Computed values

At the HSE06 level, As2S2Se in Pnnm shows a hole mass (harmonic mean over directions) of 0.216 m_e. According to r2SCAN, TlPbI2Br in Pmmm (at 1 GPa) has a hole mass (harmonic mean over directions) of 0.331 m_e. According to rVV10, CsIrS2 in R3m has a hole mass (harmonic mean over directions) of 0.959 m_e. According to r2SCAN, BiLi2TlCl6 in R-3 has a hole mass (harmonic mean over directions) of 0.883 m_e. At the r2SCAN level, CaSrBa2Se3S in P1 shows a hole mass (harmonic mean over directions) of 0.552 m_e and an energy relative to the Pm order of 2.462 meV/atom. According to PBEsol, K2TiBr4I2 in C2/m (at 6 GPa) has a hole mass (harmonic mean over directions) of 0.547 m_e. At the r2SCAN+D3(BJ) level, N in P-1 (+1.5% uniaxial strain along [010], other dimensions held) (remark: doubtful) shows a hole mass (harmonic mean over directions) of 5.233 m_e. According to r2SCAN, CuLaF6 in R-3 (remark: doubtful) has a hole mass (harmonic mean over directions) of 2.817 m_e. At the r2SCAN level, Be2SrNa2F8 in R-3m (+1.2% shear strain between [11-20] and [1-100]) (remark: doubtful) shows a hole mass (harmonic mean over directions) of 4.954 m_e. According to TM, sulfur (S) in C2/c (+3% shear strain between [010] and [001]) has a hole mass (harmonic mean over directions) of 0.621 m_e. At the r2SCAN+rVV10 level, AlGaFe in I4mm (remark: doubtful: the gap is so narrow that the bands may be inverted) shows a hole mass (harmonic mean over directions) of 0.237 m_e. According to r2SCAN, zircon gadolinium vanadate (remark: doubtful) has a hole mass (harmonic mean over directions) of 6.499 m_e.